The reaction [CH3O3S]* + MoO2Cl2 → Cl* + [CH3O3S]MoO2Cl at a full inhibitor layer of methanesulfonic acid (bound by MeSO3H + OH* → CH3SO3* + H2O; 3.6 per nm²), less one molecule per cell, on amorphous Al2O3 with 7.2 OH per nm² (1.11 nm² cell, gas at 10 Pa) was studied in transition-state theory on ωB97M-V//r2SCAN+rVV10 (remark: not checked against measurements; one patch of a glass that a learned potential made; the slab has a lower form; with estimated vibrations), where its log10 of the net rate per site in s⁻¹, ignoring competing reactions (250 °C) equals -5.7, its log10 of the net rate per site in s⁻¹, ignoring competing reactions (400 °C) equals -4.5 and its log10 of the net rate per site in s⁻¹, ignoring competing reactions (550 °C) equals -3.7.
the reaction Ru(CH2CHCH2)2(cod)* + O* → Ru(cyclo[CCH2CH2CHCHCH2CH2CH])(CH2CHCH2)2* + OH* on Ru(0001) (cod: 1,5-cyclooctadiene) was studied in r2SCAN+rVV10//rev-vdW-DF2 (remark: this method puts whole depositions too far uphill), where its reaction energy (each species adsorbed separately) equals -1.95 eV.
Within rev-vdW-DF2, atomic H overlayer on the Si-terminated (112) plane of WSi2 with tetragonal crystal structure (1.24 nm² cell) is found to have a work function (16.9 per nm²) of 4.91 eV and a mean Bader charge per adsorbate (16.9 per nm²) of -0.54 e.
Within HSE06, oxygen vacancy (V_O) close to the interface between amorphous HfO2 and amorphous InGa3Zn2O8 (2.5 Å into the amorphous InGa3Zn2O8 from interface 1, at a site bonded to 2 Ga + 1 In) (remark: one site in one model; a metastable level; the glass itself may hold the carrier; not converged with the cell's size; this method missed its lab check; includes rebonding) is found to have a vertical level above valence band of amorphous InGa3Zn2O8 (charge 0 to +1) of 0.92 eV, a relaxation energy after the vertical transition (charge 0 to +1) of 1.40 eV and a mass-weighted displacement ΔQ between the charge states (+1/0) of 19.5 amu^½ Å.
Within a collision-limit estimate on ωB97M(2)//PBE0-D3(BJ), the gas-phase reaction NbCl2 → NbCl + Cl (remark: not checked against measurements) is found to have a log10 of an upper bound on the high-pressure rate constant in s⁻¹ (200 °C) of -39.2, a log10 of an upper bound on the high-pressure rate constant in s⁻¹ (300 °C) of -29.6 and a log10 of an upper bound on the high-pressure rate constant in s⁻¹ (400 °C) of -22.7.
Within HSE06 on r2SCAN geometries, an added La atom in a-Si3N4 (charge +1, mean over cells) (remark: not checked against measurements; a learned potential made the glass; the guest binds to a flaw of the glass in some cells; a lower path may be missing; an electronic state is unsure) is found to have a barrier to migrate 10 Å from its lowest site of 6.97 eV.
monoclinic (P21/c) HfO2 with Al on 6.25% of the cation sites and compensating vacancies on 1.56% of the O sites (clamped to the polar phase's (111) plane at -1% biaxial strain, in its own lowest orientation, one quasi-random Hf30Al2O63 cell) was studied in r2SCAN+rVV10 (remark: the monoclinic phase is strongly distorted), where its mean Bader charge of Al equals 2.59 e, its mean Bader charge of Hf equals 2.73 e and its mean Bader charge of O equals -1.38 e.
zinc blende Al0.67Sc0.33N with In on 12.5% of the cation sites (stress-free, one quasi-random Al26Sc16In6N48 cell) was studied in r2SCAN (remark: not checked against measurements), where its lattice constant a equals 4.612 Å.
A Ga atom (bonded to 6 O; 3.79 Å from the defect) at interstitial H (charge +1; as a hydroxyl; nearest metals Ga at 2.4 Å, Zn at 2.4 Å, Zn at 2.5 Å, Zn at 2.8 Å and Ga at 2.9 Å) in glassy InGaZnO4 was studied in LAK on r2SCAN geometries (remark: such values missed their lab check; a learned potential made the glass), where its quadrupole coupling C_Q of ⁷¹Ga equals 12.0 MHz.
A Ga atom (neighbours O at 1.85, 1.92, 1.94, 2.01 and 2.02 Å; nearest metal Ga at 3.01 Å; 4.06 Å from the defect) at an O vacancy (charge +1; the missing O was bonded to 3 Ga; nearest metals Ga at 1.5 Å, Ga at 1.9 Å, Ga at 2.2 Å, Ga at 3.2 Å and Ga at 3.6 Å) in a-Ga-Zn-O (cation ratio Ga:Zn = 5:1) was studied in r2SCAN (remark: a learned potential made the glass; this form is never the stable one in HSE06), where its net s spin on the atom (in its PAW sphere) equals 0.002 electrons, its net p spin on the atom (in its PAW sphere) equals 0.003 electrons and its net d spin on the atom (in its PAW sphere) equals 0.001 electrons.
Within detailed balance with unit sticking on optB88-vdW//rev-vdW-DF2, Ni(tmeda)Cl2 adsorbed on Al/Ni-terminated NiAl(110) (tmeda: tetramethylethylenediamine) (remark: the same calculation in rev-vdW-DF2 missed its lab check on binding energies) is found to have a log10 of the desorption rate constant in s⁻¹ (200 °C) of -1.5, a log10 of the desorption rate constant in s⁻¹ (300 °C) of 1.6 and a log10 of the desorption rate constant in s⁻¹ (400 °C) of 3.8.
Within rev-vdW-DF2//r2SCAN+rVV10, acetylacetone (enol) adsorbed on β-Si3N4(0001) surface terminated with 6.0 OH nm⁻² and 6.0 NH nm⁻² (1.50 nm² cell) (remark: not checked against measurements; the slab has a lower form) is found to have a molecular adsorption energy (negative if bound) of -0.70 eV.